Mo(110) with adsorbed SiN by r²SCAN+rVV10//rev-vdW-DF2 (remark: the same calculation in rev-vdW-DF2 missed its lab check) -> formation energy E_f with respect to gaseous NH3, SiH4 and H2 -1.61 eV
gaseous Se(OH)2⁺, doublet, cation of: dihydroxoselenium by ωB97X-D3(BJ) -> shortest distance from the central selenium atom to a ligand oxygen atom 1.695 angstrom, longest centre–ligand distance r_max(Se–O) 1.715 angstrom, θ_O-Se-O 97 deg